First-principles data

formula & symmetry & case & method & remark & result & expt. \\
\hline
cubic Laves phase SrIr2 & - & - & SCAN & - & N(E) within ~0.2 eV of EF 1.072 states/eV per atom & - \\
zinc-blende Sn0.5Ge0.5 & - & (110) plane strained biaxially by -0.5% & PBE & - & N(E) within ~0.2 eV of EF 0.059 states/eV per atom; elastic strain energy 0.410 meV atom⁻¹; average in-plane normal stress (+ tensile, − compressive) -0.466 GPa & - \\
ordered Zr0.5Ti0.5Si & Pmn2_1 & (001) plane strained biaxially by -0.8% & PBEsol & - & N(E) within ~0.2 eV of EF 0.304 states/eV per atom & - \\
cadmium tin phosphide (CdSnP2) & P3m1 & +1.5% uniaxial strain parallel to [11-20] & revTPSS & - & N(E) within ~0.2 eV of EF 0.139 states/eV per atom & - \\
NiAgCu2 & I-4m2 & -1.2% uniaxial strain parallel to [110] & r²SCAN & - & N(E) within ~0.2 eV of EF 0.448 states/eV per atom; Fermi velocity averaged over the Fermi surface 6.132 10⁵ m/s; elastic strain energy 0.874 meV atom⁻¹; σ (uniaxial, tension positive) -1.770 GPa & - \\
B2 ScAg & Pm-3m & - & LDA & - & N(E) within ~0.2 eV of EF 0.880 states/eV per atom; Fermi velocity averaged over the Fermi surface 4.184 10⁵ m/s & - \\
IrCu2Al3 & Cmmm & - & PBE & - & N(E) within ~0.2 eV of EF 0.248 states/eV per atom & - \\
TiTaCSi & R3m & - & PBEsol & - & N(E) within ~0.2 eV of EF 0.566 states/eV per atom; Fermi velocity averaged over the Fermi surface 4.534 10⁵ m/s & - \\
AgCu4 & C2/m & - & r²SCAN & - & N(E) within ~0.2 eV of EF 0.287 states/eV per atom & - \\
niobium diselenide (NbSe2) & - & sheet, uniaxial ε = +1% along the shortest lattice translation & r²SCAN & - & N(E) within ~0.2 eV of EF 0.671 states/eV per atom; elastic strain energy 0.612 meV atom⁻¹; uniaxial stress as force per unit width (positive for tension) 0.734 N/m & - \\
RuPdNi2Ge4 & Pm & - & PBE & - & N(E) within ~0.2 eV of EF 0.321 states/eV per atom & - \\
W2MoN3 & Immm & fixed Hf2MoN3 cell & r²SCAN & - & N(E) within ~0.2 eV of EF 0.842 states/eV per atom & - \\
HfTiWSi6 & P2 & - & optB88-vdW & - & N(E) within ~0.2 eV of EF 0.253 states/eV per atom & - \\
MgPtAgGa & F-43m & pressurized to 2 GPa & optB88-vdW & - & N(E) within ~0.2 eV of EF 0.327 states/eV per atom; Fermi velocity averaged over the Fermi surface 9.935 10⁵ m/s & - \\
ordered Ta0.5Nb0.5P & P-6m2 & pressurized to 8 GPa & r2SCAN+rVV10 & - & N(E) within ~0.2 eV of EF 0.145 states/eV per atom & - \\
CsCl-type LiAu & Pm-3m & +1% biaxial strain in the (111) plane & PBE & - & N(E) within ~0.2 eV of EF 0.240 states/eV per atom; Fermi velocity averaged over the Fermi surface 11.11 10⁵ m/s & - \\
barium disilicide (BaSi2) & P6/mmm & - & r²SCAN & - & N(E) within ~0.2 eV of EF 0.603 states/eV per atom & - \\
ordered Hf0.25Zr0.75Si & Pm & +3.6% shear deformation between [100] and [010] & revPBE & - & N(E) within ~0.2 eV of EF 0.256 states/eV per atom & - \\
MnFeAs & P-62m & (0001) plane strained biaxially by -2% & PBEsol & - & N(E) within ~0.2 eV of EF 0.543 states/eV per atom; spin polarisation near the Fermi level -55.48 %; maximum local spin moment 2.963 Bohr magnetons & unstrained MnFeAs (Cu2Sb type, P4/nmm): ordered moment 3.6 μB (for Mn, M(II) site, mainly Mn) \\
Sr2HfRuO6 & I4/m & (001) plane strained biaxially by +2% & PBEsol & - & N(E) within ~0.2 eV of EF 0.273 states/eV per atom; spin polarisation near the Fermi level -91.46 %; maximum local spin moment 1.388 Bohr magnetons; elastic strain energy 10.30 meV atom⁻¹; average in-plane normal stress (+ tensile, − compressive) 6.527 GPa & - \\
RuMoN2 & R-3m & pressurized to 6 GPa & PBEsol & - & N(E) within ~0.2 eV of EF 0.657 states/eV per atom; Fermi velocity averaged over the Fermi surface 4.846 10⁵ m/s & - \\
AlB2-type HfB2 & P6/mmm & - & PW91 & - & N(E) within ~0.2 eV of EF 0.097 states/eV per atom & - \\
rhombohedral antimony & R-3m & (10-10) plane strained biaxially by -1% & vdW-DF-C09 & doubtful & N(E) within ~0.2 eV of EF 0.070 states/eV per atom & - \\
CSi9 & Cm & - & optB88-vdW & - & N(E) within ~0.2 eV of EF 0.029 states/eV per atom & - \\